{"formula": "Mn3Si2Al", "sg": "Cmmm, orthorhombic", "case": "in the Mn3Ga2Al lattice", "xc": "r2SCAN meta-GGA", "net magnetization [μ_B/atom]": 1.36}
{"formula": "MnFeAuC", "sg": "P2/m, monoclinic", "xc": "GGA-PBEsol", "net magnetization [μ_B/atom]": 1.02}
{"formula": "Ag2MnGeS4", "sg": "I-4, tetragonal", "xc": "DFT-LDA", "net magnetization [μ_B/atom]": 0.00}
{"formula": "Ca2MnO3", "sg": "Immm, orthorhombic", "xc": "GGA-PBEsol", "net magnetization [μ_B/atom]": 0.51}